First-principles data

According to r²SCAN, CaPtSb (P-6m2, No. 187) has a calculated band gap of 0.00 eV. At the HSE level, Rb<sub>2</sub>KBi<sub>2</sub>Cl<sub>9</sub> (P321, No. 150) shows a calculated band gap of 4.09 eV. At the r²SCAN level, PdAg6Au (P-6m2) shows a shortest Ag–Ag bond length of 2.85 Å, a NN Ag–Au separation of 2.88 Å and a NN Pd–Ag separation of 2.88 Å. According to r2SCAN+rVV10, Zr<sub>2</sub>AsTe<sub>2</sub> (R-3m, No. 166) has a magnitude of C<sub>Q</sub>(As) of 10.7 MHz, a highest nuclear quadrupole resonance frequency of arsenic of 5.35 MHz, a V<sub>zz</sub> at the Te nucleus of -3.13 ×10²¹ V/m² and a quadrupole asymmetry parameter for tellurium of 0.00. According to r2SCAN+U, TlHgCrF<sub>6</sub> (P312, No. 149) has a net magnetization of 0.00 μ_B/atom. At the r²SCAN level, ScIrBi (F-43m, No. 216) shows an E<sub>form</sub> of -0.69 eV/atom. According to r2SCAN+rVV10, C11H8AgN3O3S (P-1) has a V<sub>zz</sub> at the Ag nucleus of 20.1 ×10²¹ V/m², a quadrupole asymmetry parameter for silver of 0.17, a V<sub>zz</sub> at the S nucleus of 1.91 ×10²¹ V/m², a quadrupole asymmetry parameter for sulfur of 0.46, a magnitude of C<sub>Q</sub>(S) of 3.20 MHz and a highest nuclear quadrupole resonance frequency of sulfur of 1.66 MHz. According to r²SCAN, AgCdRhCl<sub>6</sub> (P-31c, No. 163) has a valence-band separation E<sub>v1</sub> − E<sub>v2</sub> of 0.00 eV. According to r²SCAN, Pb2MgUO6 (P21/c) has an electron effective mass along a direction 10° from the reciprocal axis c* of 8.3 m_e, an electron effective mass m<sub>e</sub>* along the b direction of 11 m_e and an effective electron mass at 10° to the a direction of 20 m_e. According to r2SCAN+rVV10, Rb2CeAcS4 (P2/m) has an electron DOS mass m<sub>de</sub> of 7.7 m_e, a N<sub>c</sub> at room temperature of 5.3e+20 cm⁻³, an energy separation to the next conduction band of the same spin of 0.00 eV, a spin splitting between the conduction band edges of 0.14 eV, a m<sub>h</sub>* (DOS) of 16 m_e and a valence band effective density of states N<sub>v</sub> at room temperature of 1.6e+21 cm⁻³. At the r2SCAN+rVV10 shifted to the HSE06 gap level, CsNaCdS<sub>2</sub> (I-4m2, No. 119) shows a direct absorption onset at α = 1 μm⁻¹ of 2.86 eV, a calculated absorption onset relative to the band gap of 0.10 eV, a direct absorption onset at α = 10 μm⁻¹ of 3.74 eV, a direct-transition absorption coefficient α(589 nm) of 0.00 per μm and an ideal solar cell efficiency η (thickness L = 0.5 μm, direct absorption) of 6.4 %. According to r²SCAN, Sr<sub>2</sub>SeF<sub>2</sub> (I4/mmm, No. 139) has a valence-band separation E<sub>v1</sub> − E<sub>v2</sub> of 0.08 eV. According to r2SCAN shifted to the HSE06 gap, Rb3Mg2CdF9 (P-3m1) has a direct absorption onset at α = 1 μm⁻¹ of 8.09 eV, a calculated absorption onset relative to the band gap of 0.40 eV, a direct absorption onset at α = 10 μm⁻¹ of 8.46 eV, a direct-transition absorption coefficient α(589 nm) of 0.00 per μm and an ideal solar cell efficiency η (thickness L = 0.5 μm, direct absorption) of 0.0 %. According to r²SCAN, TaAlB (Cmcm, No. 63) has an elastic tensor component C<sub>11</sub> of 306 GPa, an elastic tensor component C<sub>12</sub> of 146 GPa, an elastic tensor component C<sub>13</sub> of 172 GPa, an elastic tensor component C<sub>22</sub> of 305 GPa, an elastic tensor component C<sub>23</sub> of 123 GPa and an elastic tensor component C<sub>33</sub> of 382 GPa. At the r²SCAN level, Ba<sub>6</sub>Ag<sub>5</sub>Ga (Immm, No. 71) shows a mean net atomic charge of Ba from Bader analysis of 1.13 e, a mean net atomic charge of Ag from Bader analysis of -1.08 e and a mean net atomic charge of Ga from Bader analysis of -1.37 e. According to r2SCAN+rVV10, In3Te4 (C2/m) has a mean net atomic charge of In from Bader analysis of 0.83 e and a mean net atomic charge of Te from Bader analysis of -0.62 e. According to r2SCAN+rVV10, NaTlGe2Cl6 (C2/c) has a 6s orbital population per Tl atom (occupied states) of 2.0, a DOS-weighted average of E − E<sub>VBM</sub> over occupied Tl 6s states of -3.50 eV, a 6p orbital population per Tl atom (occupied states) of 0.7, a 4s orbital population per Ge atom (occupied states) of 1.8, a DOS-weighted average of E − E<sub>VBM</sub> over occupied Ge 4s states of -5.47 eV and a 4p orbital population per Ge atom (occupied states) of 1.7. At the r2SCAN+rVV10 level, BiIrF8 (P21/m) shows a hull distance of 8 meV atom⁻¹, an E<sub>coh</sub> of 3.76 eV/atom, a crystallographic density D<sub>x</sub> of 6.42 g/cm^3 and a ΔH<sub>f</sub> (incl. SOC) of -1.998 eV/atom. According to HSE, Mg<sub>6</sub>NiMnO<sub>8</sub> (P4/mmm, No. 123) has a calculated band gap of 3.29 eV. At the r²SCAN level, U2Al3C4 (P63/mmc) shows a free-carrier plasma energy without interband screening of 1.43 eV, a minimum unscreened plasma energy over polarizations of 0.45 eV, an energy of the lowest-lying plasmon of 17.60 eV, an α<sub>s</sub> (opaque sample) of 60 %, a daylight transmission at 10 nm thickness of 35 % and a width of the hyperbolic frequency range of 0.00 eV. At the r²SCAN level, TaNb<sub>14</sub>Ir (Cmmm, No. 65) shows an ε′(633 nm) of -7.6 and an ε″(633 nm) of 25. At the r²SCAN level, Ba2IrPdAl4 (Amm2) shows a bulk modulus B<sub>0</sub> of 58 GPa. According to HSE, C<sub>2</sub>H<sub>6</sub>N<sub>8</sub>O<sub>4</sub> (P-1, No. 2) has a calculated band gap of 3.86 eV. At the r2SCAN+rVV10 level, the 119Sn Mössbauer spectrum of SnP2O3Cl8 (P-1) shows a Sn IS vs. CaSnO<sub>3</sub> or SnO<sub>2</sub> of 0.37 mm/s, a QS(Sn) of -0.56 mm/s, a V<sub>zz</sub> at the Sn nucleus of 6.63 ×10²¹ V/m² and a quadrupole asymmetry parameter for tin of 0.38.